Formula, Symmetry, Case, Theory, Remark, Energy of substitution [eV]
Nb6RuAu, Pm-3, "Li substituting for Au, 1 in 4", r2SCAN, -, 2.0
AgCl, R3m, "S substituting for Cl (site 2 of 4), 1 in 16", SevenNet-l3i5 (machine-learned potential), -, 1.7
Sb2 Se2 Te1, "R3m, No. 160", "Ga_Sb (next to 6 Se), 1-in-14 replacement", LDA, doubtful: it includes the strain energy of another functional's geometry, -0.1
Al4 As5 In2 Sb1, "P3m1, No. 156", "Ga_Al (site 2 of 4), 1-in-16 replacement", PBEsol, -, 0.3
B20 CoSi, P213, "Au substituting for Si, 1 in 16", r2SCAN+rVV10, -, 3.1
Au8 Pd3, "C2/m, No. 12", "Hg_Au (site 3 of 4), 1-in-24 replacement", MACE-MPA-0 (machine-learned potential), -, 0.0
ordered In0.125Ga0.625Al0.25N, "P-4m2, No. 115", "P_N (next to 1 Al and 3 Ga), 1-in-16 replacement", TM, doubtful: it includes the strain energy of another functional's geometry, 2.0
Ba2 Cu3 O5, "C2/m, No. 12", "Zn_Cu (4-fold site), 1-in-15 replacement", HSE06, "doubtful: the run may have ended in a false, metastable or unconverged electronic or spin state", -1.4